Computed values

BaAuZn2Si (I4mm), (100) surface, 8.8 Å film / DFT-HSE06 / computed E_gap: 0.0 eV
K₂VBr₆ (Fm3̄m, #225), (111) slab, film 11.7 angstroms in thickness / DFT-r2SCAN (remark: doubtful: the run may have ended in a false, metastable or unconverged electronic or spin state) / computed E_gap: 0.0 eV
CdHg₂Te₃ (F222, #22), (110) slab, film 6.0 angstroms in thickness / DFT (LDA) / computed E_gap: 0.8 eV
CuGaAl (P4/nmm) / DFT-HSE06 / computed E_gap: 0.0 eV
Ti₂NiPtGe₂ (P4̄m2, #115) / evGW0@r²SCAN / computed E_gap: 0.8 eV
cubic perovskite BaFeO₃ / DFT-PBEsol / computed E_gap: 0.0 eV
Cu₅PdAu₆In₄ (Fmmm, #69) / BLYP / computed E_gap: 0.0 eV
In₃GaPSb₃ (Cm, #8), (010) slab, film 6.6 angstroms in thickness / DFT-HSE06 / computed E_gap: 0.8 eV